Calculated properties

Compound & Space group & Case & Method & Computed E_g [eV] \\
\hline
monoclinic Ge1 Si3 & P2/m & -1.6% biaxial strain in the (100) plane & r2SCAN & 0.45 \\
rhombohedral Hf1 N5 Nb2 Ti2 & R3m & - & r2SCAN & 0.00 \\
tetragonal Cu1 Ge2 Sr1 Zn1 & I-4m2 & +1.5% biaxial strain in the (001) plane & PBEsol & 0.00 \\
trigonal S5 Se3 Zn8 & P3m1 & +2% biaxial strain in the (0001) plane & optB88-vdW & 1.36 \\
hexagonal Co1 Mo1 Si1 & P-62m & +1.5% uniaxial strain along [11-20], other dimensions held & PBE & 0.00 \\
MoPt & Pmma & - & PBEsol & 0.00 \\
HfZrC2O8 & I-4m2 & at 1.5 GPa & PBE0@PBE & 7.27 \\
cubic Cl6 Cs1 Hf1 Rb1 & F-43m & - & HSE06 & 5.56 \\
LaIn3B4O12 & R32 & - & PBE & 3.24 \\
GeSi2 & Cm & at 4 GPa & HSE06 & 0.92 \\
Ti2SiGe & C2/m & - & PBEsol & 0.00 \\
RbCu4Te3 & P4/mmm & - & PBEsol & 0.00 \\